Relaxed structures from a DFT study of Fe on Ge's site at the perfect screw dislocation in Ge (Fd-3m)

They can include metastable forms and reference structures, such as a clean host or a free molecule. Learned potentials proposed many of the starting structures, and made any amorphous part.

The defect in the dipole's cell (FeGe575, charge -1, net moment 3 μB), relaxed in r2SCAN:
576
Lattice="21.2816 -19.7002 2.0054 20.7081 19.7002 -2.014 0 0 16.0607" pbc="T T T"
Ge 30.174 10.249 -0.996
Ge 27.839 9.477 -0.765
Ge 13.867 6.909 -0.665
Ge 13.869 9.368 -0.729
Ge 25.523 6.193 -0.557
Ge 16.188 10.209 -0.584
Ge 23.175 10.285 -0.562
Ge 25.486 13.589 -0.6
Ge 18.555 6.138 -0.49
Ge 20.87 6.982 -0.477
Ge 20.857 9.442 -0.519
Ge 16.18 12.669 -0.543
Ge 23.165 12.747 -0.508
Ge 18.496 13.508 -0.466
Ge 18.589 3.68 -0.345
Ge 18.468 15.967 -0.322
Ge 20.776 16.822 -0.304
Ge 14.191 -0.474 0.046
Ge 16.45 0.379 -0.037
Ge 40.793 0.397 0.021
Ge 20.713 19.278 -0.044
Ge 5.836 0.471 0.088
Ge 30.075 0.52 0.31
Ge 14.117 -2.939 0.37
Ge 5.715 2.92 0.373
Ge 36.067 3.615 0.413
Ge 27.999 -2.827 0.482
Ge 33.754 2.742 0.543
Ge 8.048 3.673 0.625
Ge 11.827 -6.297 0.749
Ge 11.838 -3.876 0.668
Ge 8.047 6.152 0.725
Ge 30.45 -6.99 0.852
Ge 31.353 6.963 0.889
Ge 10.36 9.426 0.996
Ge 31.36 9.425 0.958
Ge 9.473 -6.989 1.089
Ge 10.361 6.959 1.083
Ge 32.773 -6.207 1.189
Ge 29.003 6.262 1.224
Ge 12.695 10.205 1.233
Ge 28.997 3.837 1.308
Ge 26.678 10.288 1.293
Ge 32.599 -3.771 1.446
Ge 7.062 -2.776 1.443
Ge 12.754 2.8 1.399
Ge 15.051 6.11 1.393
Ge 17.36 9.404 1.442
Ge 24.35 9.47 1.428
Ge 26.674 12.757 1.354
Ge 15.073 3.647 1.545
Ge 22.044 6.167 1.539
Ge 17.372 6.944 1.49
Ge 24.359 7.01 1.462
Ge 19.678 10.245 1.487
Ge 19.665 12.704 1.535
Ge 15.004 13.49 1.45
Ge 21.979 13.546 1.525
Ge 4.747 -3.643 1.57
Ge 26.711 2.915 1.589
Ge 34.977 -2.971 1.655
Ge 10.754 -0.567 1.672
Ge 19.764 2.856 1.699
Ge 22.071 3.706 1.676
Ge 21.944 16.004 1.672
Ge 34.933 -0.517 1.941
Ge 26.645 0.454 1.914
Ge 17.544 -0.454 2.032
Ge 24.387 -0.401 1.986
Ge 2.288 0.439 1.994
Ge 12.972 0.371 1.96
Ge 19.846 0.402 1.978
Ge 37.262 0.355 2.017
Ge 6.972 -0.341 2.118
Ge 20.032 -16.846 2.285
Ge 22.34 -15.989 2.302
Ge 22.246 -3.698 2.293
Ge 17.598 -2.912 2.272
Ge 24.556 -2.848 2.33
Ge 22.319 -13.529 2.434
Ge 19.958 -7.002 2.432
Ge 22.272 -6.157 2.438
Ge 15.29 -3.756 2.38
Ge 37.243 2.81 2.372
Ge 4.546 3.745 2.386
Ge 17.655 -12.77 2.48
Ge 24.635 -12.686 2.506
Ge 17.649 -10.307 2.529
Ge 24.636 -10.224 2.535
Ge 19.967 -9.463 2.48
Ge 15.302 -6.214 2.521
Ge 29.368 -3.592 2.474
Ge 15.334 -13.615 2.577
Ge 26.959 -6.917 2.592
Ge 10.625 -2.893 2.614
Ge 12.986 -9.5 2.74
Ge 26.952 -9.375 2.669
Ge 12.989 -7.049 2.743
Ge 32.55 3.629 2.681
Ge 29.279 -6.068 2.761
Ge 9.201 3.008 2.759
Ge 32.547 6.1 2.816
Ge 30.161 0.535 2.967
Ge 9.102 0.598 3.046
Ge 30.176 10.262 3.024
Ge 33.968 -7.042 3.224
Ge 8.299 -6.131 3.168
Ge 30.208 2.964 3.223
Ge 11.55 6.119 3.161
Ge 8.315 -3.656 3.286
Ge 11.553 3.647 3.309
Ge 27.85 7.011 3.294
Ge 13.862 9.404 3.29
Ge 27.846 9.473 3.278
Fe 31.504 -2.836 3.374
Ge 13.873 6.938 3.358
Ge 16.188 10.219 3.433
Ge 25.482 13.577 3.402
Ge 18.547 6.131 3.523
Ge 25.526 6.196 3.466
Ge 20.864 6.976 3.534
Ge 20.853 9.436 3.492
Ge 23.172 10.277 3.451
Ge 16.176 12.679 3.468
Ge 23.163 12.738 3.503
Ge 36.267 -3.749 3.613
Ge 3.54 -2.838 3.639
Ge 16.265 2.819 3.612
Ge 25.548 3.739 3.592
Ge 18.492 13.517 3.552
Ge 38.579 -2.912 3.704
Ge 23.243 2.889 3.706
Ge 18.578 3.67 3.665
Ge 18.462 15.978 3.696
Ge 20.769 16.826 3.717
Ge 27.994 -0.349 3.851
Ge 38.527 -0.453 3.957
Ge 3.377 -0.393 3.991
Ge 21.013 -0.422 4.016
Ge 16.311 0.371 3.983
Ge 23.299 0.434 3.984
Ge 40.83 0.401 4.002
Ge 20.691 19.281 3.999
Ge 13.991 -0.489 4.095
Ge 33.902 0.346 4.078
Ge 5.636 0.46 4.069
Ge 23.523 -16.806 4.279
Ge 18.851 -16.037 4.328
Ge 18.77 -3.732 4.296
Ge 21.078 -2.878 4.268
Ge 18.793 -6.191 4.433
Ge 25.809 -3.639 4.384
Ge 14.114 -2.939 4.384
Ge 28.166 -2.794 4.437
Ge 5.714 2.925 4.389
Ge 36.059 3.638 4.444
Ge 18.83 -13.573 4.466
Ge 25.814 -13.495 4.515
Ge 21.148 -12.724 4.452
Ge 21.144 -10.261 4.49
Ge 23.464 -9.415 4.527
Ge 16.478 -7.031 4.515
Ge 23.462 -6.952 4.469
Ge 31.728 -0.676 4.486
Ge 14.166 -12.792 4.633
Ge 16.48 -9.491 4.552
Ge 25.785 -6.105 4.557
Ge 11.78 -3.689 4.644
Ge 33.74 2.786 4.601
Ge 28.135 -12.672 4.686
Ge 14.166 -10.335 4.696
Ge 28.141 -10.209 4.693
Ge 11.781 -6.169 4.75
Ge 7.993 3.866 4.679
Ge 30.477 -6.925 4.839
Ge 8.005 6.288 4.753
Ge 30.467 -9.399 4.937
Ge 31.36 6.945 4.892
Ge 31.358 9.412 4.967
Ge 10.364 9.454 5.001
Ge 9.467 -6.971 5.114
Ge 10.357 6.988 5.084
Ge 32.817 -6.164 5.178
Ge 32.874 -3.699 5.189
Ge 29.048 6.137 5.249
Ge 12.688 10.252 5.256
Ge 26.66 10.311 5.305
Ge 7.071 -2.816 5.423
Ge 12.764 2.761 5.446
Ge 29.057 3.654 5.354
Ge 15.05 6.092 5.404
Ge 24.344 9.47 5.444
Ge 26.657 12.768 5.372
Ge 17.371 6.938 5.506
Ge 24.351 7.01 5.476
Ge 17.361 9.401 5.455
Ge 19.681 10.242 5.5
Ge 19.67 12.704 5.546
Ge 15.013 13.496 5.473
Ge 21.987 13.549 5.537
Ge 4.752 -3.662 5.57
Ge 26.721 2.911 5.602
Ge 15.081 3.624 5.564
Ge 22.036 6.17 5.551
Ge 35.153 -2.924 5.656
Ge 9.071 0.553 5.687
Ge 19.757 2.858 5.709
Ge 22.064 3.711 5.685
Ge 21.956 16.01 5.684
Ge 26.855 0.461 5.882
Ge 17.539 -0.458 5.994
Ge 35.196 -0.461 5.961
Ge 6.856 -0.387 5.981
Ge 24.532 -0.392 5.994
Ge 19.823 0.402 5.962
Ge 37.447 0.389 6.031
Ge 12.853 0.326 6.124
Ge 2.285 0.436 6.062
Ge 20.046 -16.844 6.292
Ge 22.352 -15.993 6.31
Ge 22.274 -3.688 6.301
Ge 17.59 -2.912 6.276
Ge 24.598 -2.841 6.336
Ge 22.331 -13.532 6.445
Ge 15.285 -3.761 6.397
Ge 37.284 2.83 6.375
Ge 4.541 3.742 6.399
Ge 17.657 -12.757 6.499
Ge 24.646 -12.686 6.52
Ge 17.653 -10.296 6.545
Ge 24.642 -10.227 6.549
Ge 19.972 -9.453 6.498
Ge 19.967 -6.993 6.45
Ge 15.302 -6.219 6.527
Ge 22.285 -6.148 6.453
Ge 15.338 -13.6 6.604
Ge 26.968 -6.938 6.607
Ge 29.324 -3.636 6.626
Ge 9.202 2.879 6.624
Ge 12.98 -9.499 6.723
Ge 26.968 -9.405 6.679
Ge 12.98 -7.038 6.706
Ge 32.509 3.634 6.732
Ge 29.292 -6.108 6.79
Ge 10.624 -3.021 6.777
Ge 32.526 6.109 6.843
Ge 30.173 10.249 7.032
Ge 10.724 -0.611 7.06
Ge 31.736 -0.575 7.051
Ge 8.277 -6.128 7.192
Ge 31.684 -3.004 7.204
Ge 11.528 6.119 7.163
Ge 33.961 -6.978 7.255
Ge 8.273 -3.658 7.334
Ge 11.512 3.643 7.288
Ge 27.839 7.022 7.255
Ge 13.865 9.381 7.284
Ge 27.839 9.474 7.261
Ge 30.199 2.872 7.4
Ge 13.865 6.918 7.356
Ge 16.187 10.21 7.446
Ge 25.485 13.588 7.43
Ge 18.555 6.139 7.54
Ge 25.525 6.189 7.47
Ge 20.856 9.443 7.511
Ge 23.175 10.285 7.468
Ge 16.182 12.67 7.483
Ge 23.164 12.747 7.523
Ge 36.302 -3.75 7.645
Ge 3.562 -2.842 7.644
Ge 16.283 2.824 7.637
Ge 25.544 3.731 7.606
Ge 20.87 6.982 7.552
Ge 18.498 13.51 7.565
Ge 38.596 -2.905 7.746
Ge 23.235 2.888 7.709
Ge 18.589 3.681 7.683
Ge 18.482 15.968 7.717
Ge 20.784 16.822 7.734
Ge 33.876 0.335 7.931
Ge 23.29 0.43 7.944
Ge 38.534 -0.451 8.024
Ge 3.517 -0.393 8.013
Ge 20.988 -0.423 8
Ge 27.865 -0.386 8.028
Ge 16.449 0.378 7.99
Ge 40.814 0.407 8.047
Ge 20.717 19.278 7.989
Ge 14.191 -0.475 8.075
Ge 5.836 0.471 8.117
Ge 23.515 -16.805 8.305
Ge 18.877 -16.015 8.337
Ge 18.766 -3.726 8.302
Ge 21.077 -2.877 8.269
Ge 18.785 -6.186 8.446
Ge 25.773 -3.659 8.414
Ge 14.114 -2.939 8.398
Ge 30.069 0.563 8.387
Ge 5.715 2.92 8.402
Ge 36.078 3.632 8.445
Ge 18.846 -13.559 8.477
Ge 25.813 -13.499 8.54
Ge 21.159 -12.716 8.461
Ge 21.15 -10.258 8.502
Ge 23.467 -9.416 8.54
Ge 16.469 -7.03 8.531
Ge 23.461 -6.956 8.485
Ge 28.097 -2.818 8.539
Ge 16.475 -9.49 8.569
Ge 25.782 -6.12 8.572
Ge 33.767 2.766 8.58
Ge 14.15 -12.777 8.653
Ge 14.148 -10.308 8.71
Ge 28.131 -10.205 8.742
Ge 11.835 -3.877 8.696
Ge 8.048 3.672 8.654
Ge 28.126 -12.659 8.753
Ge 11.826 -6.297 8.778
Ge 8.047 6.152 8.754
Ge 30.468 -6.957 8.875
Ge 31.352 6.969 8.919
Ge 30.467 -9.426 8.964
Ge 10.36 9.424 9.024
Ge 31.359 9.43 8.988
Ge 9.472 -6.99 9.117
Ge 10.361 6.956 9.11
Ge 32.785 -6.158 9.245
Ge 28.988 3.861 9.34
Ge 28.997 6.279 9.256
Ge 12.698 10.193 9.256
Ge 26.678 10.286 9.321
Ge 32.781 -3.683 9.36
Ge 12.752 2.8 9.426
Ge 15.049 6.11 9.415
Ge 26.674 12.755 9.383
Ge 7.059 -2.777 9.474
Ge 17.37 6.944 9.519
Ge 24.36 7.009 9.489
Ge 17.359 9.404 9.472
Ge 24.35 9.469 9.457
Ge 19.677 10.244 9.518
Ge 15.01 13.483 9.482
Ge 4.743 -3.644 9.602
Ge 35.11 -2.937 9.649
Ge 26.71 2.918 9.621
Ge 15.071 3.647 9.57
Ge 22.044 6.166 9.567
Ge 19.663 12.703 9.567
Ge 21.978 13.546 9.557
Ge 10.753 -0.568 9.702
Ge 19.764 2.856 9.726
Ge 22.071 3.705 9.703
Ge 21.941 16.003 9.713
Ge 26.635 0.453 9.938
Ge 34.998 -0.487 9.951
Ge 24.377 -0.398 10.017
Ge 2.29 0.438 10.027
Ge 12.971 0.371 9.988
Ge 19.845 0.402 10.003
Ge 37.311 0.374 10.042
Ge 17.543 -0.454 10.059
Ge 6.97 -0.342 10.149
Ge 20.042 -16.837 10.313
Ge 22.347 -15.983 10.331
Ge 22.244 -3.698 10.316
Ge 17.597 -2.912 10.295
Ge 15.289 -3.756 10.406
Ge 24.551 -2.846 10.351
Ge 37.259 2.824 10.4
Ge 4.544 3.739 10.417
Ge 22.324 -13.524 10.463
Ge 17.661 -12.762 10.51
Ge 24.638 -12.683 10.536
Ge 19.97 -9.459 10.51
Ge 19.959 -7 10.461
Ge 15.302 -6.213 10.55
Ge 22.273 -6.156 10.465
Ge 15.341 -13.603 10.608
Ge 17.652 -10.302 10.558
Ge 24.638 -10.222 10.566
Ge 26.96 -6.917 10.632
Ge 10.625 -2.894 10.643
Ge 26.955 -9.376 10.703
Ge 29.315 -3.646 10.692
Ge 32.549 3.642 10.712
Ge 12.986 -9.498 10.769
Ge 12.989 -7.047 10.772
Ge 29.298 -6.121 10.821
Ge 9.199 3.005 10.789
Ge 32.545 6.11 10.847
Ge 30.087 0.602 11.002
Ge 9.101 0.595 11.076
Ge 30.176 10.264 11.055
Ge 33.98 -7.055 11.249
Ge 8.299 -6.132 11.197
Ge 11.549 6.113 11.19
Ge 8.315 -3.657 11.316
Ge 30.195 3.011 11.267
Ge 11.552 3.642 11.337
Ge 27.845 7.02 11.327
Ge 13.865 9.388 11.316
Ge 27.844 9.479 11.311
Ge 31.622 -2.891 11.388
Ge 13.875 6.926 11.384
Ge 25.483 13.575 11.432
Ge 25.523 6.199 11.495
Ge 20.853 9.434 11.522
Ge 16.186 10.215 11.465
Ge 23.172 10.276 11.48
Ge 16.174 12.675 11.505
Ge 23.163 12.736 11.533
Ge 16.264 2.82 11.64
Ge 25.542 3.742 11.621
Ge 18.546 6.13 11.552
Ge 20.864 6.974 11.563
Ge 18.489 13.515 11.585
Ge 36.275 -3.76 11.651
Ge 38.583 -2.914 11.746
Ge 3.538 -2.84 11.675
Ge 23.237 2.892 11.735
Ge 18.578 3.67 11.694
Ge 18.443 15.974 11.745
Ge 20.756 16.823 11.759
Ge 27.956 -0.341 11.901
Ge 38.536 -0.456 11.992
Ge 3.375 -0.395 12.025
Ge 21.004 -0.421 12.043
Ge 16.311 0.372 12.012
Ge 23.287 0.438 12.013
Ge 40.835 0.399 12.037
Ge 20.685 19.277 12.038
Ge 13.991 -0.489 12.124
Ge 33.96 0.365 12.077
Ge 5.634 0.456 12.101
Ge 23.522 -16.809 12.31
Ge 18.761 -3.732 12.32
Ge 21.064 -2.878 12.287
Ge 18.863 -16.028 12.358
Ge 25.74 -3.642 12.427
Ge 14.115 -2.938 12.413
Ge 31.743 -0.578 12.361
Ge 5.71 2.92 12.421
Ge 18.835 -13.567 12.496
Ge 25.808 -13.504 12.546
Ge 21.151 -12.721 12.482
Ge 21.143 -10.26 12.52
Ge 16.476 -7.03 12.545
Ge 23.454 -6.955 12.5
Ge 18.79 -6.19 12.462
Ge 28.057 -2.782 12.538
Ge 36.066 3.641 12.472
Ge 16.48 -9.49 12.583
Ge 23.461 -9.417 12.558
Ge 25.773 -6.11 12.592
Ge 33.747 2.795 12.623
Ge 14.166 -12.788 12.664
Ge 28.129 -12.687 12.717
Ge 14.165 -10.332 12.727
Ge 28.129 -10.23 12.727
Ge 11.781 -3.689 12.673
Ge 7.99 3.857 12.711
Ge 11.782 -6.168 12.78
Ge 8 6.276 12.786
Ge 30.462 -6.985 12.903
Ge 31.357 6.948 12.925
Ge 30.458 -9.446 12.98
Ge 10.361 9.424 13.042
Ge 31.357 9.415 12.999
Ge 9.467 -6.969 13.145
Ge 10.355 6.965 13.119
Ge 32.818 -6.303 13.239
Ge 32.811 -3.885 13.34
Ge 29.041 6.15 13.286
Ge 12.693 10.197 13.296
Ge 26.66 10.313 13.338
Ge 29.046 3.672 13.396
Ge 15.05 6.091 13.436
Ge 26.657 12.769 13.404
Ge 7.074 -2.818 13.455
Ge 12.764 2.76 13.476
Ge 17.371 6.936 13.536
Ge 24.349 7.011 13.507
Ge 17.361 9.399 13.486
Ge 24.344 9.47 13.475
Ge 19.681 10.241 13.531
Ge 15 13.484 13.509
Ge 4.756 -3.664 13.602
Ge 26.71 2.921 13.636
Ge 15.082 3.624 13.595
Ge 22.034 6.17 13.582
Ge 19.67 12.702 13.578
Ge 21.988 13.548 13.567
Ge 35.089 -2.949 13.66
Ge 9.072 0.55 13.719
Ge 19.754 2.858 13.739
Ge 22.061 3.712 13.717
Ge 21.957 16.009 13.715
Ge 26.826 0.475 13.927
Ge 17.536 -0.456 14.025
Ge 35.172 -0.485 13.992
Ge 6.856 -0.389 14.013
Ge 24.507 -0.388 14.027
Ge 19.82 0.402 13.994
Ge 2.28 0.432 14.097
Ge 37.431 0.368 14.06
Ge 12.855 0.325 14.154
Ge 20.046 -16.846 14.324
Ge 22.351 -15.997 14.342
Ge 22.231 -3.691 14.329
Ge 17.59 -2.911 14.306
Ge 15.285 -3.761 14.427
Ge 24.534 -2.839 14.367
Ge 37.273 2.814 14.406
Ge 4.537 3.736 14.431
Ge 22.327 -13.537 14.477
Ge 17.658 -12.758 14.529
Ge 19.969 -9.456 14.528
Ge 19.959 -6.997 14.48
Ge 22.273 -6.151 14.483
Ge 15.34 -13.598 14.635
Ge 24.641 -12.694 14.551
Ge 17.651 -10.298 14.576
Ge 24.633 -10.235 14.58
Ge 26.948 -6.954 14.638
Ge 15.302 -6.219 14.558
Ge 26.957 -9.419 14.711
Ge 12.98 -7.038 14.737
Ge 29.259 -3.659 14.666
Ge 9.202 2.875 14.657
Ge 12.979 -9.498 14.754
Ge 29.269 -6.134 14.833
Ge 10.628 -3.022 14.808
Ge 32.507 3.627 14.759
Ge 32.524 6.104 14.871
Ge 31.719 -0.66 15.004
Ge 10.726 -0.612 15.09
Ge 8.278 -6.128 15.224
Ge 11.529 6.112 15.2
Ge 33.972 -7.055 15.305
Ge 31.612 -3.078 15.287
Ge 11.513 3.638 15.322
Ge 27.837 7.025 15.294
Ge 8.277 -3.658 15.366
Ge 30.199 2.851 15.42
Ge 25.539 3.737 15.642
Ge 36.209 -3.761 15.694
Ge 3.563 -2.843 15.674
Ge 16.283 2.826 15.67
Ge 23.231 2.891 15.742
Ge 38.533 -2.918 15.785
Ge 33.836 0.298 15.95
Ge 3.518 -0.394 16.045
Ge 20.982 -0.422 16.034
Ge 23.283 0.433 15.984
Ge 38.505 -0.463 16.065
Ge 27.846 -0.39 16.05
Ge 23.511 -16.81 16.338
Ge 18.76 -3.726 16.338
Ge 21.067 -2.877 16.31
Ge 18.869 -16.026 16.368
Ge 25.705 -3.672 16.42
Ge 18.839 -13.569 16.508
Ge 21.152 -12.724 16.492
Ge 21.143 -10.266 16.533
Ge 23.446 -6.966 16.514
Ge 18.783 -6.187 16.478
Ge 25.807 -13.507 16.571
Ge 16.474 -9.492 16.6
Ge 23.458 -9.424 16.571
Ge 16.467 -7.032 16.563
Ge 25.762 -6.13 16.599
Ge 14.148 -12.78 16.683
Ge 14.147 -10.311 16.741
Ge 28.119 -12.672 16.784
Ge 28.121 -10.221 16.772
Ge 30.454 -9.449 16.995
